Formula  Space group  Theory  Photon energy hν at the 1 per micron onset of direct absorption [eV]  Calculated absorption onset energy minus bandgap [eV]  Photon energy hν at the 10 per micron onset of direct absorption [eV]  Direct absorption coefficient at 589 nm [per μm]  Ideal solar cell efficiency η (thickness L = 0.5 μm, direct absorption) [%]
ordered PbZr$_{0.75}$Ti$_{0.25}$O$_{3}$  I4mm, No. 107  r2SCAN shifted to the HSE06 gap  3.78  0.51  4.43  0.00  0.5